Computed values

At the DD-PBE0 on HSE06 geometries level, the vacancy–Be complex (V$_\text{N}$–Be$_\text{Al}$) in 2H-aluminium nitride (charge +1, spin 1/2, about Cs symmetry, nucleus: Al with 4 N at 1.88 to 1.91 Å, 3.11 Å from the atom with the most spin) shows an aluminum-27 nuclear quadrupole coupling eQV_zz/h of -2.72 MHz and a spin-up minus spin-down electron count in the atom's Voronoi cell of 0.005 electrons.

According to DD-PBE0 on HSE06 geometries, the H–F complex (H$_\text{i}$–F$_\text{O}$) in θ-aluminum(III) oxide (C2/m, #12) (charge +1, spin 1/2, on the O site with 3 Al at a mean 1.83 Å, about C1 symmetry, nucleus: Al with 3 O at 1.73 to 1.77 Å, 1 F at 1.86 Å and 1 H at 1.98 Å, 1.98 Å from the atom with the most spin) (remark: this charge is never the stable one) has an aluminum-27 nuclear quadrupole coupling eQV_zz/h of 14.2 MHz and a spin-up minus spin-down electron count in the atom's Voronoi cell of 0.045 electrons.